reaction Rh(EtCp)(cod)* + O* → Rh(cyclo[C(CHCH3)CHCHCHCH])(cod)* + OH* on Rh(100), cod: 1,5-cyclooctadiene / optB88-vdW//rev-vdW-DF2 (remark: the same calculation in rev-vdW-DF2 missed its lab check; an adsorbed state has a lower form, perhaps behind a barrier) / activation barrier from the separately adsorbed reactants 0.84 eV
reaction Ir(cod)(Cp)* + O* → Ir(Cp)* + cyclo[CH(O)CH2CH2CHCHCH2CH2CH]* on Ir(211), cod: 1,5-cyclooctadiene / rev-vdW-DF2 (remark: this method missed its lab check; an adsorbate's ring lies on the surface, and has nearly left its metal; the saddle is only one stage's, and another may be higher; the barrier may be far too high, as the path may not begin at the reactant's lowest pose; DFT didn't follow the whole path) / activation barrier from the separately adsorbed reactants 3.38 eV
reaction Ru(CH2CHCHCH2)(PhEt)* + O* → Ru(cyclo[C(CHCH3)CHCHCHCHCH])(CH2CHCHCH2)* + OH* on Ru(0001) precovered with 5.0 O per nm², 1.59 nm² cell, PhEt: ethylbenzene / optB88-vdW//rev-vdW-DF2 (remark: the same calculation in rev-vdW-DF2 missed its lab check on clean surfaces' barriers; a pose with a barely broken bond is lower; an adsorbed state may be short-lived) / activation barrier from the separately adsorbed reactants 1.03 eV
reaction Mo(CH2CHCH2)Cp(CO)2* + O* → MoCp(CO)2* + CH2CH(CH2)O* on Mo(111) / rev-vdW-DF2 (remark: this method missed its lab check; a lower path, on which other bonds change too, may exist; the barrier may be far too high, as the path may not begin at the reactant's lowest pose; only an estimate, as no saddle converged) / activation barrier from the separately adsorbed reactants 1.46 eV